InGaZnO4 in the amorphous phase, Ga atom (bonded to 4 O; to 5 O without the defect; 1.09 Å from the defect) at an O vacancy (charge 0; the missing O was bonded to 2 Ga and 1 Zn; nearest metals Ga at 1.1 Å, Zn at 2.1 Å, Ga at 2.8 Å, Ga at 3.0 Å and Ga at 3.2 Å); r2SCAN (remark: such values missed their lab check; a learned potential made the glass; the sign means little, as η is near 1); quadrupole coupling C_Q of ⁷¹Ga -21.7 MHz; field-gradient asymmetry η 0.96
amorphous In-Ga oxide (In:Ga = 1:5), Ga atom (bonded to 5 O at 1.81 to 2.22 Å), defect-free, quenched sample 2; r2SCAN (remark: such values missed their lab check; a learned potential made the glass); quadrupole coupling C_Q of ⁷¹Ga 25.6 MHz; field-gradient asymmetry η 0.52